Simulation summary

DFT-r2SCAN predicts that an In atom (bonded to 7 O; 3.88 Å from the defect) at interstitial H (charge -1; as H on metal; nearest metals Ga at 1.6 Å, Ga at 2.9 Å, In at 2.9 Å, In at 3.0 Å and Ga at 3.2 Å) in amorphous indium-gallium oxide (3:1 In:Ga) (remark: not checked against measurements; a learned potential made the glass; usually not the lowest form at this charge; without the cell's charged background, about 0.2 eV higher per unit of positive charge; with the core hole its sign may differ) has an In 1s BE shift (initial state only) vs. mean In BE of the defect-free film of -0.44 eV and an In 1s binding energy shift in the initial-state approximation, relative to the same atom without the defect of -0.12 eV. DFT-r2SCAN predicts that an In atom (bonded to 5 O; 2.57 Å from the defect) at interstitial H (charge +1; as a hydroxyl; nearest metals In at 2.4 Å, In at 2.6 Å, In at 2.7 Å, In at 2.9 Å and In at 3.0 Å) in amorphous In2O3 (remark: not checked against measurements; a learned potential made the glass; without the cell's charged background, about 0.2 eV higher per unit of positive charge; with the core hole its sign may differ) has an In 1s BE shift (initial state only) vs. mean In BE of the defect-free film of 0.40 eV and an In 1s binding energy shift in the initial-state approximation, relative to the same atom without the defect of 0.24 eV. DFT-r2SCAN predicts that an In atom (neighbours O at 2.06, 2.12, 2.12, 2.14 and 2.18 Å; nearest metal Zn at 3.02 Å) in non-crystalline In–Ga–Zn oxide with [In]:[Ga]:[Zn] = 3:1:1 (defect-free, quenched sample 6) (remark: not checked against measurements; a learned potential made the glass) has an In 1s BE shift (initial state only) vs. mean In BE of the defect-free film of -0.05 eV. DFT-r2SCAN gives an In atom (bonded to 5 O; to 6 O without the defect; 2.23 Å from the defect) at an O vacancy (charge +2; the missing O was bonded to 4 In; nearest metals In at 2.2 Å, In at 2.2 Å, In at 2.4 Å, In at 2.4 Å and In at 3.0 Å) in amorphous indium-zinc oxide (5:1 In:Zn) (remark: not checked against measurements; a learned potential made the glass; without the cell's charged background, about 0.2 eV higher per unit of positive charge; with the core hole its sign may differ) an In 1s BE shift (initial state only) vs. mean In BE of the defect-free film of 0.15 eV and an In 1s binding energy shift in the initial-state approximation, relative to the same atom without the defect of 0.26 eV. DFT-r2SCAN gives an In atom (bonded to 5 O and 1 H; to 6 O without the defect; 1.95 Å from the defect) at an O vacancy holding one H (charge -1; as H on metal; the missing O was bonded to 2 In and 1 Ga; nearest metals In at 1.9 Å, In at 2.1 Å, Ga at 2.4 Å, Ga at 3.3 Å and Ga at 3.4 Å) in non-crystalline In–Ga–Zn oxide with [In]:[Ga]:[Zn] = 3:2:1 (remark: not checked against measurements; a learned potential made the glass; it may ionize in a larger cell; metals trap two of the electrons, and in HSE06 such forms are almost never as stable as charge +1; without the cell's charged background, about 0.2 eV higher per unit of positive charge; with the core hole its sign may differ) an In 1s BE shift (initial state only) vs. mean In BE of the defect-free film of 0.43 eV and an In 1s binding energy shift in the initial-state approximation, relative to the same atom without the defect of 0.34 eV. DFT-r2SCAN predicts that an In atom (bonded to 6 O; 2.67 Å from the defect) at interstitial H (charge +1; as a hydroxyl; nearest metals In at 2.6 Å, Ga at 2.7 Å, In at 2.7 Å, In at 3.3 Å and In at 3.4 Å) in non-crystalline In–Ga–Zn oxide with [In]:[Ga]:[Zn] = 10:1:1 (remark: not checked against measurements; a learned potential made the glass; includes a lasting rearrangement of the glass; without the cell's charged background, about 0.2 eV higher per unit of positive charge; with the core hole its sign may differ) has an In 1s BE shift (initial state only) vs. mean In BE of the defect-free film of 0.05 eV and an In 1s binding energy shift in the initial-state approximation, relative to the same atom without the defect of -0.06 eV. DFT-r2SCAN gives an In atom (bonded to 5 O; 2.84 Å from the defect) at an O vacancy (charge 0; the missing O was bonded to 2 In, 1 Ga and 1 Zn; nearest metals In at 1.9 Å, Ga at 2.2 Å, Zn at 2.4 Å, In at 2.8 Å and Ga at 3.5 Å) in non-crystalline In–Ga–Zn oxide with [In]:[Ga]:[Zn] = 2:3:1 (remark: not checked against measurements; a learned potential made the glass; with the core hole its sign may differ) an In 1s BE shift (initial state only) vs. mean In BE of the defect-free film of 0.64 eV and an In 1s binding energy shift in the initial-state approximation, relative to the same atom without the defect of 0.40 eV. DFT-r2SCAN gives an In atom (with a share of the trapped electrons; neighbours O at 2.16, 2.17 and 2.19 Å; H at 1.91 Å; nearest metal In at 2.91 Å; 1.56 Å from the defect) at an O vacancy with one H 2.5 Å away (charge -1; as H on metal; the missing O was bonded to 4 In; the metals nearest to the vacant site are In at 1.6 Å, In at 1.9 Å, In at 2.4 Å, In at 2.6 Å and Zn at 3.6 Å) in amorphous In-Zn oxide (In:Zn = 2:1) (remark: not checked against measurements; a learned potential made the glass; it may ionize in a larger cell; metals trap two of the electrons, and in HSE06 such forms are almost never as stable as charge +1; without the cell's charged background, about 0.2 eV higher per unit of positive charge; with the core hole its sign may differ) an In 1s BE shift (initial state only) vs. mean In BE of the defect-free film of 0.28 eV and an In 1s binding energy shift in the initial-state approximation, relative to the same atom without the defect of 0.52 eV.